Simulation summary

Task: estimate the DFT-r2SCAN result for NaIrIn3 (space group Cmmm, No. 65).
Answer: imaginary part of the interband dielectric function at 3 eV 13 and imaginary part of the interband dielectric function at 5 eV 6.1

Q: What does r2SCAN+rVV10 give for Rb6AuH2Cl3 (space group C2/m, No. 12)?
A: The average QTAIM charge of Rb is 0.82 e, the average QTAIM charge of Au is -0.78 e, the average QTAIM charge of H is -0.78 e and the average QTAIM charge of Cl is -0.85 e.

Q: What does DFT-r2SCAN give for Mg6AgGa (space group I4/mmm, No. 139)?
A: The first-neighbor distance r(Mg–Ag) is 2.87 Å, the first-neighbor distance r(Mg–Ga) is 2.87 Å and the d_NN(Mg–Mg) is 3.17 Å.

Q: What does DFT-r2SCAN give for Ba3ZrIr2O9 (space group P63/mmc)?
A: The onset of interband transitions is 0.50 eV, the absorptance averaged over the solar spectrum in the opaque limit is 79 %, the daylight transmission at 10 nm thickness is 69 %, the spectral width of the indefinite-permittivity range is 0.00 eV and the ⟨ε_2^inter⟩ (800–2500 nm) is 2.8.

Q: What does DFT-r2SCAN give for Y2Pt3InSi4 (space group P-4m2, No. 115) (remark: metallic, and in good metals electrons carry most of the heat)?
A: The B/G is 3.06, the speed of longitudinal sound waves is 4.75 km s⁻¹, the shear wave velocity is 2.26 km s⁻¹, the mean acoustic wave velocity is 2.55 km s⁻¹, the Debye temp. is 290 K and the lower limit of lattice thermal conductivity is 0.75 W/m·K.

Q: What does DFT-r2SCAN give for Cs2MgPd3F12 (space group R-3m, No. 166)?
A: The maximum spin moment within an atomic sphere is 0.96 μB.

Task: estimate the DFT-r2SCAN result for Ba2RhIrIn4 (space group Amm2).
Answer: atomic volume 26.3 Å^3/atom

Q: What does r2SCAN+U give for Pu4Cl5F4 (space group I4/m)?
A: The first-neighbor distance r(Pu–F) is 2.45 Å and the first-neighbor distance r(Pu–Cl) is 2.95 Å.

Task: estimate the r2SCAN+rVV10 result for Tl2PaI4Br2 (space group C2/m, No. 12).
Answer: I 5p electron count per atom (filled states) 5.2, occupied I 5p band centre relative to the VBM -2.81 eV, Br 4p electron count per atom (filled states) 5.3 and occupied Br 4p band centre relative to the VBM -3.39 eV

Task: estimate the r2SCAN+rVV10 result for TlCuTiTe3 (space group P21/m, No. 11).
Answer: B/G 2.09, speed of longitudinal sound waves 2.88 km s⁻¹, shear wave velocity 1.56 km s⁻¹, mean acoustic wave velocity 1.74 km s⁻¹, Debye temp. 172 K and lower limit of lattice thermal conductivity 0.37 W/m·K

Task: estimate the DFT-r2SCAN result for Fe3Co5 (space group Im-3m, No. 229).
Answer: DOS(E_F) 0.58 per eV per atom

Q: What does r2SCAN+rVV10 give for ThI2Br2 (space group C2/m, No. 12)?
A: The conduction-band effective mass is 4.90 m_0.